{"compound": "CdCr2SnO6", "space_group": "R3", "method": "HSE06 hybrid DFT", "size of the largest magnetic moment inside any chromium atomic sphere [Bohr magnetons]": 2.48}
{"compound": "KCaMnCl₅", "space_group": "No. 15", "method": "HSE06 hybrid DFT", "size of the largest magnetic moment inside any manganese atomic sphere [Bohr magnetons]": 4.35}
{"compound": "BaCa2CuF8", "space_group": "P-1", "method": "HSE06 hybrid DFT", "size of the largest magnetic moment inside any copper atomic sphere [Bohr magnetons]": 0.81}
{"compound": "KZnFeF₆", "space_group": "No. 74", "method": "HSE06 hybrid DFT", "size of the largest magnetic moment inside any iron atomic sphere [Bohr magnetons]": 4.11}
{"compound": "SrMn₂V₂O₈", "space_group": "No. 110", "method": "HSE06 hybrid DFT", "size of the largest magnetic moment inside any manganese atomic sphere [Bohr magnetons]": 4.13}
{"compound": "Mn2Ti3O8", "space_group": "C2/m", "method": "HSE06 hybrid DFT", "size of the largest magnetic moment inside any manganese atomic sphere [Bohr magnetons]": 4.23}
{"compound": "Pb₂CrF₆", "space_group": "No. 2", "method": "HSE06 hybrid DFT", "size of the largest magnetic moment inside any chromium atomic sphere [Bohr magnetons]": 3.10}
{"compound": "CaLaFeCrO₆", "space_group": "No. 7", "method": "HSE06 hybrid DFT", "size of the largest magnetic moment inside any iron atomic sphere [Bohr magnetons]": 3.98, "size of the largest magnetic moment inside any chromium atomic sphere [Bohr magnetons]": 1.67}
{"compound": "Cs₅PaO₆", "space_group": "No. 12", "method": "HSE06 hybrid DFT", "size of the largest magnetic moment inside any oxygen atomic sphere [Bohr magnetons]": 0.35, "size of the largest magnetic moment inside any protactinium atomic sphere [Bohr magnetons]": 0.17}
{"compound": "NaPbIn2Br6", "space_group": "R3", "method": "HSE06 hybrid DFT", "size of the largest magnetic moment inside any indium atomic sphere [Bohr magnetons]": 0.31}
{"compound": "Ag₂Ni₂RhO₆", "space_group": "No. 12", "method": "HSE06 hybrid DFT", "size of the largest magnetic moment inside any nickel atomic sphere [Bohr magnetons]": 1.05, "size of the largest magnetic moment inside any rhodium atomic sphere [Bohr magnetons]": 0.57, "size of the largest magnetic moment inside any oxygen atomic sphere [Bohr magnetons]": 0.16}
{"compound": "C₁₈H₂₀CuN₂O₁₀S₂", "space_group": "No. 2", "method": "HSE06 hybrid DFT", "size of the largest magnetic moment inside any copper atomic sphere [Bohr magnetons]": 0.72}